sapphire (Al$_{2}$O$_{3}$), zirconium-fluorine pair ($\mathrm{Zr_{Al}}$–$\mathrm{F_{O}}$), net charge -2 e by DFT (r2SCAN) (remark: such values missed their lab check, which had only other elements) → initial-state Al 2p binding-energy shift from the perfect crystal (one atom 1.9 Å from the defect's centre) -1.12 eV, initial-state Al 2p binding-energy shift from the perfect crystal (one atom 2.2 Å from the defect's centre) -1.70 eV, initial-state Al 2p binding-energy shift from the perfect crystal (one atom 2.5 Å from the defect's centre) -1.42 eV, initial-state Al 2p binding-energy shift from the perfect crystal (one atom 2.7 Å from the defect's centre) -0.24 eV